oxygen on Sc(0001) by the mean of r²SCAN and BEEF-vdW (remark: may be unconverged) → work function change at 1/4 ML 0.05 eV
atomic oxygen on a -2% strained Al(111) surface by the mean of r²SCAN and BEEF-vdW (remark: may be unconverged) → work function change at 1/4 ML -0.10 eV
oxygen on a monolayer of Sc on Hf(0001) by BEEF-vdW (VASP, free layers: 2, k points: 12, layers: 4) (remark: may be unconverged) → work function change at 1/4 ML -0.09 eV
atomic oxygen on the Co monolayer supported on Ir(111) at a strain of -4% by the mean of r²SCAN and BEEF-vdW (remark: may be unconverged) → work function change at 1/4 ML 0.56 eV
chemisorbed oxygen on Nb/Hf(0001) capped with one monolayer of Hf by HSE06 (VASP, free layers: 2, k points: 12, layers: 4) (remark: may be unconverged) → work function change at 1/4 ML -0.25 eV
oxygen on a monolayer of Co on Rh(111) at -4% strain by r²SCAN (our DFT code, free layers: 2, k points: 12, layers: 4) (remark: may be unconverged) → work function change at 1/4 ML 0.40 eV
oxygen on Tb(0001) by the mean of r²SCAN and BEEF-vdW (remark: unreliable for Cr and the heavier lanthanides; may be unconverged) → work function change at 1/4 ML 0.28 eV